Simulation summary

[PBE0-D3(BJ) on r2SCAN+rVV10 geometries] a-Si:H with 10 at.% H (H12Si108 model), one Ar atom, at the bottleneck of one cell, 12-membered Si ring, centered 1.52 Å from the nearest atom of the unperturbed glass, shortest contact Ar–H 2.39 Å (remark: not checked against measurements; a learned potential made the glass; bonds of the glass change): Ea for permeation (highest transition state on the easiest route through the glass vs. the free gas) = 4.59 eV, activation energy for diffusion, from the most stable site to the top of the easiest path through the glass = 4.73 eV
[rev-vdW-DF2 on r2SCAN+rVV10 geometries] Ta2O5 in the amorphous state, one N2 molecule, in the ring of 5 Ta and 5 O forming one cell's limiting constriction, whose centre lies 1.31 Å from the nearest atom of the undistorted network, shortest contact 2.41 Å for N···O (remark: not checked against measurements; a learned potential made the glass; bonds of the glass change): Ea for permeation (highest transition state on the easiest route through the glass vs. the free gas) = 3.32 eV, activation energy for diffusion, from the most stable site to the top of the easiest path through the glass = 3.62 eV